First-principles data

RbBaInP2 in C2/m by r2SCAN+rVV10 -> magnetic moment per atom 0.0 Bohr magnetons per atom
BiMg$_2$Te$_2$ in P$\bar{3}$m1 by r2SCAN+rVV10 -> magnetic moment per atom 0.0 Bohr magnetons per atom